Q: What does rev-vdW-DF2 give for Cl_Ni in NiSi(010) (Ni/Si-terminated, site depth 3.3 Å) (lattice constants ordered b < a < c) (remark: metastable, as a structure with a displaced host atom lies lower)?
A: The h_Cl above the clean-surface top atomic plane is -3.10 angstrom, the deviation of the chlorine atom from the regular lattice position is 0.78 angstrom, the shortest d(Cl–Ni) is 2.18 angstrom, the shortest d(Cl–Si) is 2.34 angstrom, the net charge on chlorine (Bader partitioning) is -0.77 e and the maximum host-atom displacement is 0.68 angstrom.

Task: estimate the PBEsol on HSE06 geometries result for Ti on Hf's site (charge 0; 0.4 Å into the amorphous HfO2 from the interface; nearest its centre are Ti at 0.0 Å, O at 1.8 Å and O at 1.9 Å) in a stack of a-HfO₂-coated a-SiO₂ (remark: atoms' shifts narrowly missed their lab check; one small model of the interface).
Answer: initial-state shift in the 2p binding energy of one silicon atom caused by the defect centered 3.5 Å away 0.02 eV, initial-state shift in the 1s binding energy of one oxygen atom caused by the defect centered 3.5 Å away -0.02 eV and initial-state shift in the 1s binding energy of one oxygen atom caused by the defect centered 3.6 Å away -0.03 eV

Q: What does RPBE ΔSCF on r2SCAN+rVV10 geometries give for a surface Cu atom (bonded to 9 Cu, and to C and Cr of the adsorbate; level with the adsorbate-free surface's top heavy atom; one of 2 alike) beside reacted Cr(CO)6 (split into C5CrO5 (on Cu) and CO (on Cu)) on pristine Cu(111) (surface coverage 1.14 nm⁻²) (remark: its lab check passed, but had no case like this; other products may be lower)?
A: The copper 2p3/2 electron binding energy below the Fermi level after calibration against a single experimental peak is 932.77 eV and the Cu 2p3/2 binding energy shift relative to the substrate peak is -0.04 eV.

Q: What does RPBE//rev-vdW-DF2 give for the reaction Al(Me-amd)* → Al* + Me-amd* on Al-terminated RuAl(100) (Me-amd: N,N'-dimethylacetamidinate)?
A: The activation energy from the adsorbed reactant is 0.02 eV.

Task: estimate the HSE06 result for Si at Ti's lattice site in an m-HfO₂(001) stack between Ti₃AlC(001) electrodes (in the outermost electrode layer at interface 1, site coordinated by 4 Al, 1 C and 1 O, areal density 7.5×10¹³ cm⁻²) (remark: one site in one model; includes another atom's leaving its site; run without spin; a hybrid's energy for a metal is a doubtful reference; not checked against measurements).
Answer: E_form at the electrode EF (vs. Si and hcp Ti) 1.74 eV

Task: estimate the r²SCAN result for interfacial Mg in the Cu(111)/Ti-TiN(111) coincidence interface (Ti-terminated TiN) (areal solute density 1/0.66 nm⁻², commensurate 4:3 surface cells, θ = 30°, ε(TiN) = -2.4%, -2.4%) (remark: this method missed its lab check; an idealized interface, with no sites tried inside the TiN; the conductor would break within itself first).
Answer: change in Griffith work of interfacial separation per solute atom (Rice-Wang, negative if embrittling), solute on the TiN fracture surface -0.25 eV and solute-induced change in the work of separation per unit area, with the solute left on the TiN fracture surface -0.06 J/m2

Q: What does r2SCAN+rVV10 give for Ce-doped m-ZrO₂ (P21/c), 12.5 cat% Ce (epitaxial constraint: polar phase (001), biaxial strain 0%, orientation of lowest energy for this phase, 1 SQS, Zr₂₈Ce₄O₆₄) (remark: not checked against measurements)?
A: The shortest pseudocubic lattice parameter is 5.112 angstrom, the intermediate pseudocubic lattice parameter is 5.307 angstrom and the longest cell edge in the pseudocubic setting is 5.318 angstrom.

Task: estimate the HSE06 on r2SCAN+rVV10 geometries result for a 5-layer stack of WSe2 in AbA BcB CbC AcA CaC stacking (stacking listed bottom to top, anions in uppercase) (remark: not checked against measurements).
Answer: change in average atomic-site electrostatic potential from layer 1 to layer 2 (numbered from the bottom up) -36.4 mV, change in average atomic-site electrostatic potential from layer 2 to layer 3 (numbered from the bottom up) 0.1 mV, change in average atomic-site electrostatic potential from layer 3 to layer 4 (numbered from the bottom up) 44.4 mV and change in average atomic-site electrostatic potential from layer 4 to layer 5 (numbered from the bottom up) -7.2 mV

Task: estimate the r²SCAN result for an In atom (neighbours O at 2.03, 2.12, 2.15, 2.16 and 2.47 Å; nearest metal Ga at 3.10 Å; 2.49 Å from the defect) at an O vacancy (charge +1; the missing O was bonded to 3 In and 1 Zn; nearest metals In at 1.4 Å, In at 2.5 Å, In at 2.6 Å, Zn at 2.6 Å and Zn at 3.6 Å) in In-Ga-Zn oxide (amorphous, 2:1:1 metal atomic ratio) (remark: a learned potential made the glass; it may ionize in a larger cell; this form is never the stable one in HSE06).
Answer: s-projected atomic spin population (PAW sphere) 0.014 electrons, p spin population ρp inside the atom's PAW sphere 0.004 electrons and atomic d spin population ρd within the PAW radius 0.002 electrons

Task: estimate the PBEsol ΔSCF on r2SCAN+rVV10 geometries result for a C atom (bonded to 3 H and O) of intact adsorbed SiMe3(OMe) on bare CoSi2(111), ending in a Si-Co-Si trilayer (coverage 0.91 per nm²) (remark: not checked against measurements).
Answer: core-level C 1s binding-energy shift (relative to C bonded to 3 H and O in gaseous SiMe3(OMe), after adding the adsorbate-free surface's work function) -0.59 eV

Task: estimate the DD-PBE0 + transition-state theory with r2SCAN prefactors result for H interstitial in amorphous Ga-Zn-O (Ga:Zn = 1:5) (150-atom model no. 7) (remark: a learned potential made the glass; the activation energy is too high, to judge by measurements).
Answer: Arrhenius activation energy of the defect diffusivity (q = +1, 100–400 °C) 1.36 eV and log₁₀(D₀ / cm² s⁻¹) for charge state +1, 100–400 °C -1.1

Task: estimate the HSE06 result for the Oᵢ defect in indium gallium zinc oxide (InGaZnO₄) (#10) (Ga and Zn ordered in rows, charge -1, spin 1/2, about Cs symmetry, nucleus: Zn with 5 O at 1.96 to 2.15 Å, 1.96 Å from the atom with the most spin, mean of 2 alike) (remark: this charge is never the stable one; the state is in doubt).
Answer: CQ(⁶⁷Zn) -17.4 MHz, asymmetry of the EFG tensor 0.63, spin-up minus spin-down electron count in the atom's Voronoi cell -0.007 electrons, s-projected spin magnetization within the atom's PAW sphere -0.005 electrons, p contribution to the site's PAW-sphere spin magnetisation -0.006 electrons and Nd↑ − Nd↓ in the atom's PAW sphere 0.004 electrons

Task: estimate the HSE06 (partly with r2SCAN force constants) + T-matrix and Boltzmann transport result for the P_{Hf} defect in monoclinic hafnium dioxide (charge state +1, off-center P, free-carrier scattering neglected, defect concentration 1×10²⁰ cm⁻³) (remark: the same calculation in r2SCAN missed its lab check on dopants that give free carriers; the defect's scattering is probably a little low; the host's anharmonic force constants fit less well than usual).
Answer: mean defect-induced phonon scattering rate at 1.5 THz 24 ns⁻¹, mean defect-induced phonon scattering rate at 2 THz 100 ns⁻¹, mean defect-induced phonon scattering rate at 3 THz 120 ns⁻¹, mean defect-induced phonon scattering rate at 4 THz 120 ns⁻¹, mean defect-induced phonon scattering rate at 6 THz 140 ns⁻¹ and mean defect-induced phonon scattering rate at 8 THz 180 ns⁻¹

Q: What does transition-state theory on r2SCAN+rVV10 give for MoOCl4 adsorbed on a full inhibitor layer of butylphosphonic acid (bound by BuPO3H2 → PC4H10O3* + ½ H2; 5.6 per nm²), less one molecule per cell, on clean (100)-oriented TiN surface (1.78 nm² of surface per supercell) (remark: not checked against measurements; each molecule is taken to wait as the bound ion; the adsorbed precursor is ionized, so this holds only at about one per cell; with estimated vibrations)?
A: The molecular desorption activation energy from the local Arrhenius slope at 400 °C is 1.81 eV, the base-10 logarithm of the Arrhenius A factor for non-dissociative desorption in s⁻¹ at 400 °C is 16.6, the log10 of the molecular desorption rate constant in s⁻¹ at 250 °C is -0.9, the log10 of the molecular desorption rate constant in s⁻¹ at 400 °C is 3.0 and the log10 of the molecular desorption rate constant in s⁻¹ at 550 °C is 5.5.

Q: What does HSE06 on r2SCAN geometries give for slip by 1/2[1-10] on (111) in InP (F-43m) (in the shuffle set, under 2% tensile biaxial strain in the plane) (remark: not checked against measurements; the cell has little or no gap)?
A: The unstable stacking-fault energy, also relaxed sideways is 1004 mJ/m².

Task: estimate the PBEsol on r2SCAN geometries result for Ag on Mo's site in Mo (Im-3m) (remark: not checked against measurements).
Answer: dissolution energy of Ag, referenced to bulk Ag 1.83 eV